Calculated properties

| Compound | Space group | Case | Functional | Remark | Result |
|---|---|---|---|---|---|
| 5-layer stack of WSe2 in AbA CaC AbA BaB AcA stacking | - | stacking sequence read from the bottom up, capital letters denote anions | LDA | not checked against measurements | lattice constant (fixed at the lone layer's) 3.252 Å; electrostatic potential step (vacuum above minus below) -65.4 mV; out-of-plane 2D polarization (positive upward) -0.579 pC/m |
| the reaction Ru(tmm)(CO)3(g) + 4 NH3(g) → Ru(s) + 4 HCN(g) + 3 CO(g) + 7 H2(g) | - | tmm: trimethylenemethane | ωB97M-V with measured sublimation enthalpies | this method missed its lab check | reaction enthalpy at 298 K 8.01 eV |
| Cl elimination from cyclo[CH(SiCl<sub>3</sub>)CHCHCHCH]* to give cyclo[CH(SiCl<sub>2</sub>)CHCHCHCH]* + Cl* on the Si-terminated (011) face of PtSi (b < a < c) | - | - | RPBE//rev-vdW-DF2 | - | activation barrier from the adsorbed reactant 1.14 eV; energy of the transition state relative to the gas-phase reactant 0.20 eV |
| otherwise uncovered (10-10) GaN at a lateral lattice strain of +3.0% | - | reaction NH3(g) + CH3* → NH2* + CH4(g) (exchange with a surface group; the molecule's H atom bonds to the surface group's C atom, and the rest of the molecule stays on the surface) at a surface Ga atom, neighbouring N capped by H, 1.40 nm² simulation cell | RPBE//r²SCAN+rVV10 | not checked against measurements | activation barrier (from the adsorbed state) 1.57 eV; transition-state energy (relative to the separated reactants) 0.64 eV; reverse barrier (from the adsorbed products) 0.38 eV; overall barrier (largest rise from any state to a later one, desorption included) 1.57 eV |
| amorphous indium gallium oxide with an atomic In:Ga ratio of 1:1 | - | O atom (neighbours Ga at 1.88 Å (which has 5 O), Ga at 2.02 Å (5 O), In at 2.20 Å (6 O), In at 2.23 Å (5 O)), quenched, defect-free, sample ID 2 | r²SCAN ΔSCF | not checked against measurements; a learned potential made the glass | core-level O 1s binding-energy shift (relative to its element's mean in the defect-free film) 0.20 eV |
| gaseous AsHI | - | name: hydridoiodoarsenic | B2GP-PLYP-D3(BJ)//ωB97X-D3(BJ) | not checked against measurements; probably a little low, as the bonds to iodine come out too short | vertical electron affinity 1.51 eV; anion vertical detachment energy 1.66 eV |
| InGaZnO<sub>4</sub> in the amorphous state | - | In atom (bonded to 6 O; 3.20 Å from the defect) at interstitial H (charge -1; as H on metal; nearest metals Ga at 1.6 Å, Zn at 2.9 Å, Ga at 3.2 Å, In at 3.2 Å and Ga at 3.3 Å) | HSE06 on r²SCAN geometries | such values missed their lab check, which had only other elements; a learned potential made the glass; usually not the lowest form at this charge | quadrupole coupling C_Q of ¹¹⁵In 427 MHz |
| aqueous cleavage of the Hf-O bond of Hf(OH)3-OTi(OH)3 (a cluster model of doped or mixed HfO2) by HF2⁻ | - | microsolvated by 3 extra waters, 1 mol/L etchant, metal binds the entering ligand first | ωB97M-V/C-PCM//B3LYP-D4 | this method missed its lab check; the change with temperature is unreliable; another path, with a much lower barrier, may be taken instead; the metal has fewer neighbors than in many solids, so may react far more easily than its film; the metal may hold too few waters; ωB97M-V's barriers on metals are below measured ones; forms with a further bridge, which can be much lower, were left out | log10 of the Eyring rate per bond in s⁻¹ (80 °C, 1 mol/L of etchant) 0.5 |
| amorphous In-Ga oxide (In:Ga = 1:2) | - | O atom (bonded to 1 In and 2 Ga; 3.46 Å from the defect) at interstitial H (charge +1; as a hydroxyl; nearest metals Ga at 2.4 Å, In at 2.5 Å, Ga at 2.6 Å, In at 2.7 Å and Ga at 2.8 Å) | r2SCAN | not checked against measurements; a learned potential made the glass; without the cell's charged background, about 0.2 eV higher per unit of positive charge; with the core hole its sign may differ | initial-state O 1s binding-energy shift (relative to its element's mean in the defect-free film) -0.32 eV; initial-state O 1s binding-energy shift (relative to the same atom without the defect) 0.08 eV |
| wurtzite-type GaN with scandium substituted on 33.3% of the cation sites | - | (0001)-oriented film at 0% epitaxial strain, biaxial, one Ga<sub>32</sub>Sc<sub>16</sub>N<sub>48</sub> special quasirandom structure, uniform switching through the hexagonal layered (h-BN-type) phase | HSE06 on r²SCAN+rVV10 geometries | not checked against measurements | switching barrier 329.1 meV per formula unit |
| AlNi | No. 221 | free-standing (111) nanofilm (thickness 0.41 nm), 5-layer slab, Al-terminated on both sides | RPBE on rescaled r²SCAN geometries | - | density of states at the Fermi level 0.356 states/(eV atom) |
| aqueous conversion of [Y(C4H4O6)(H2O)5]⁺ (dodecahedral, singlet, ligand bound by 1 alcohol OH and 2 carboxyl O, protonated at alcohol O and coordinated alcohol O) to [Y(C4H4O6)(H2O)4]⁺ (capped trigonal prismatic, singlet, ligand bound by 1 alcohol OH and 2 carboxyl O, protonated at alcohol O and coordinated alcohol O) | - | balanced by liquid water; ligand, in any protonation state: L-tartrate | ωB97M-V/SMD//B3LYP-D4 with no outer waters | not checked against measurements | standard Gibbs energy change at 25 °C 10.8 kJ/mol |